Calculated properties

Compound; System; Method; Remark; log₁₀ of the uptake selectivity ratio, TiSi₂(001) over HfO₂, at 150 °C; log₁₀ of the uptake selectivity ratio, TiSi₂(001) over HfO₂, at 250 °C
bare C54-TiSi2(001) versus amorphous HfO2 with 6.7 OH per nm²; "initial uptake of tetrakis(dimethylamido)hafnium after the inhibitor butylphosphonic acid (100 Pa; a layer with a one-molecule gap in each cell wherever it stays), precursor at 10 Pa"; transition-state theory on r2SCAN+rVV10 (no better than guessing on published processes); "this method missed its lab check on sticking probabilities; first steps on ideal surfaces, not a film's selectivity; one patch of a glass that a learned potential made; the slab has a lower form; this approach missed its lab check on selectivity; uptake on HfO2 may be too high; uptake on TiSi2(001) is rough"; -5.2; -5.4